{"compound": "ordered In₀.₅Al₀.₅Se", "space_group": "I4̄2d, #122", "system": "at 0.5 GPa", "method": "HSE06", "volume per atom [Å^3/atom]": 27.6}
{"compound": "Zr₅Si₄", "space_group": "R3̄m, #166", "system": "+1.5% biaxial strain in the (0001) plane", "method": "PBEsol", "electronic DOS in a window of about ±0.2 eV centered on the Fermi energy [states/eV per atom]": 0.378, "direction-averaged in-plane stress σ_ip (positive for tension) [GPa]": 1.112}
{"compound": "Zn₂Co", "space_group": "C2/m, #12", "method": "BEEF-vdW", "electronic DOS in a window of about ±0.4 eV centered on the Fermi energy [states/eV per atom]": 0.888}
{"compound": "Lu₂IrCo", "space_group": "P4/mmm, #123", "method": "PET-OMat-S (machine-learned potential)", "volume per atom [Å^3/atom]": 18.2}
{"compound": "MgSnO₃", "space_group": "P4mm, #99", "method": "r2SCAN+rVV10", "ΔH_f [eV per atom]": -2.03}
{"compound": "Ni₃CuInBi", "space_group": "P3m1, #156", "method": "HSE06", "remark": "doubtful: it includes the strain energy of another functional's geometry", "ΔH_f [eV per atom]": -0.02}
{"compound": "Hf₄NiPd₇Zn₄", "space_group": "P4̄3m, #215", "method": "r2SCAN", "density [g/cc]": 11.72, "average nearest-neighbor distance [Å]": 2.706, "lattice parameter along the a axis [Å]": 6.317, "average distance from the Zn site to its 14 nearest neighbors [Å]": 2.917}
{"compound": "Ta₈Mo", "space_group": "I4/mmm, #139", "method": "EAM (force field)", "elastic constant C44 [GPa]": 87.31, "Poisson's ratio (Voigt–Reuss–Hill average)": 0.340, "polycrystalline longitudinal sound velocity [km/s]": 4.263, "transverse acoustic velocity v_T in polycrystalline form [km/s]": 2.101, "Debye temperature derived from elastic moduli [K]": 269.5}